DFT results

- Li₂Ag₂TiS₄ (I-42m, #121), Sb on the Ti site (SbTi), 1-in-4 replacement: HSE06 unit-cell parameter a 6.002 angstrom, c-axis length 10.95 angstrom, average bond length at the dopant site (4 nearest neighbors) 2.476 angstrom, ΔV_atom/V_atom 2.532 %